r2SCAN+rVV10 run on chalcopyrite SnMgAs2, (100) surface plane finished: surface energy per unit area = 0.84 J/m2
DFT-PBEsol run on B8 magnesium telluride, (11-24) surface plane finished: surface energy per unit area = 0.44 J/m2
r2SCAN+rVV10 run on La4O (Pm-3m), (111) surface finished: surface energy per unit area = 0.91 J/m2
r2SCAN+rVV10 run on HgCd2 (P63/mmc), (10-12) surface finished: surface energy per unit area = 0.59 J/m2
DFT-PBEsol run on Bi2La4Sb (I-42d), (001) surface plane finished: surface energy per unit area = 0.86 J/m2
DFT-r2SCAN run on ordered Hf0.5Zr0.5PtGe (P-4m2), (201) surface plane (remark: may be polar) finished: surface energy per unit area = 2.05 J/m2
DFT-r2SCAN run on Sn3In3Li2 (Imm2), (101) surface plane finished: surface energy per unit area = 0.53 J/m2
r2SCAN+rVV10 run on Sn2ThN (P4/nmm), (001) surface plane finished: surface energy per unit area = 0.84 J/m2
r2SCAN+rVV10 run on PoSe3 (Cmcm), (021) surface plane finished: surface energy per unit area = 0.25 J/m2
DFT-r2SCAN run on tantalum monoxide (Pm-3m), (310) surface plane finished: surface energy per unit area = 2.10 J/m2
DFT-r2SCAN run on Cu3TeS2 (Imm2), (031) surface plane finished: surface energy per unit area = 0.44 J/m2
DFT-r2SCAN run on ordered Hf0.25Zr0.5Ti0.25O2 (P-1), (-211) surface plane finished: surface energy per unit area = 1.18 J/m2
r2SCAN+rVV10 run on Ag3SnGe3SiP6 (Cm), (121) surface (remark: may be polar) finished: surface energy per unit area = 1.02 J/m2
DFT-PBEsol run on ScTi2Os3 (P4/mmm), (001) surface finished: surface energy per unit area = 2.74 J/m2
r2SCAN+rVV10 run on BeGeAs2 (I-42d), (111) surface plane (remark: may be polar) finished: surface energy per unit area = 1.19 J/m2
DFT-r2SCAN run on pentaniobium trisilicide (I4/mcm), (101) surface plane finished: surface energy per unit area = 2.67 J/m2
DFT-r2SCAN run on sodium bismuth sulfide (C2/c), (001) surface plane finished: surface energy per unit area = 0.29 J/m2
DFT-r2SCAN run on CrWSi4 (P6422), (11-20) surface plane, spin-unpolarized finished: surface energy per unit area = 2.17 J/m2
DFT-r2SCAN run on Sn4As (R-3m), (01-15) surface plane finished: surface energy per unit area = 0.32 J/m2
DFT-PBEsol run on AuPt9As2Se6 (P1), (10-2) surface plane finished: surface energy per unit area = 0.86 J/m2
DFT-r2SCAN run on Zn2Mg3Ba (P6/mmm), (10-11) surface plane finished: surface energy per unit area = 0.72 J/m2
DFT-r2SCAN run on Cu2AuVSe4 (P31), (02-21) surface (remark: may be polar) finished: surface energy per unit area = 0.50 J/m2
DFT-r2SCAN run on Cu2Ni2MnGd (Imm2), (112) surface plane finished: surface energy per unit area = 1.69 J/m2
r2SCAN+rVV10 run on ordered In0.5Ga0.5S (Pnma), (100) surface plane finished: surface energy per unit area = 0.54 J/m2